Computed values

compound & symmetry & theory & density [g/cc] & mean NN distance [Å] & a-axis length [Å] & unit cell dimension c [Å] & average distance from the Zn site to its 12 nearest neighbors [Å] \\
\hline
Zr2InZn & P4/mmm & DFT (r2SCAN) & 7.493 & 2.948 & 3.081 & 8.468 & 2.962 \\